Formula & Case & Method & Remark & Result \\
\hline
silicon-rich hydrogenated amorphous silicon nitride (SiN:H) with 13% H (modelled as Si52N56H16) & reaction Si-Si + HF → Si-F + H-Si of one molecule with one Si-Si bond, at one 2.41 Å bond picked as typical, with the attacked Si bonded to 1 H, 2 N and 1 Si, and the leaving Si to 3 N and 1 Si at angles of 107°, 110° and 111° to the bond & rev-vdW-DF2 on r2SCAN+rVV10 geometries & not checked against measurements; the glass is a bond-switching model & initial-state energy (molecule next to the bond) referenced to the free gas and the bare glass -0.01 eV \\
gaseous IrI(CO)3 & name: tricarbonyliodoiridium & ωB97X-D3(BJ) & - & interatomic distance d(Ir-I) 2.614 angstrom; shortest Ir–C bond length (central atom to ligand) 1.873 angstrom; longest center-to-ligand Ir–C distance 1.943 angstrom; smallest carbon–iridium–carbon angle 93 °; largest ∠C–Ir–C 174 °; smallest C–Ir–I bond angle 87 ° \\